DFT results

CsNbF6 (cesium hexafluoroniobate) (#148) / r2SCAN shifted to the HSE06 gap / direct optical absorption onset E_onset at 1 μm⁻¹: 7.71 eV / calculated excess of the optical onset over the energy gap: 0.04 eV / direct optical absorption onset E_onset at 10 μm⁻¹: 8.05 eV / direct absorption coefficient at 589 nm: 0.00 per μm / ideal solar cell efficiency for a 0.5 μm thick absorber with direct absorption only: 0.0 %
KZnIn6 (P4/mmm) / r²SCAN / bare Drude plasma energy: 3.98 eV / lowest principal unscreened plasma frequency: 2.77 eV / lowest bulk plasmon energy: 10.63 eV / LSPR quality factor −ε′/ε″ (λ = 633 nm): 0.41 / solar energy absorption of an opaque layer: 30 % / daylight transmittance of a 10 nm film: 20 %
Rb2FeTe2 (Ibam) / r2SCAN+rVV10 / effective mass of electrons: 13.00 m0
Ni10 P6 Sr1 (#62) / r²SCAN / Sr 4d contribution to N(EF) in states per eV per Sr atom: 0.27 / Ni 3d contribution to N(EF) in states per eV per Ni atom: 0.49 / P 3p contribution to N(EF) in states per eV per P atom: 0.39
SnI3Cl (P21) / r2SCAN+rVV10 / calculated minimum vertical gap between the valence and conduction bands: 1.98 eV / calculated Eg (with SOC): 1.82 eV
Ba3 Br4 F4 Pb1 (#99) / r2SCAN shifted to the HSE06 gap with spin–orbit coupling / direct optical absorption onset E_onset at 1 μm⁻¹: 4.36 eV / calculated excess of the optical onset over the energy gap: 0.14 eV / direct optical absorption onset E_onset at 10 μm⁻¹: 4.42 eV / direct absorption coefficient at 589 nm: 0.00 per μm / ideal solar cell efficiency for a 0.5 μm thick absorber with direct absorption only: 0.0 %
MgSiAsP (Cc) / r²SCAN / density-of-states mass of conduction electrons: 0.36 m0 / NC (300 K): 5.3e+18 cm^-3 / energy separation to the next conduction band: 1.06 eV / hole effective mass mp*: 0.47 m0 / hole DOS mass mdh: 0.46 m0 / effective valence band density of states (300 K): 7.8e+18 cm^-3
Au4 Th3 (#148) / r²SCAN / per-atom electron population of the occupied Th(6d) states: 3.0 / occupied Th 6d band centre relative to EF: -2.66 eV / per-atom electron population of the occupied Th(5f) states: 0.5 / occupied Th 5f band centre relative to EF: -2.32 eV / per-atom electron population of the occupied Au(5d) states: 9.4 / occupied Au 5d band centre relative to EF: -5.29 eV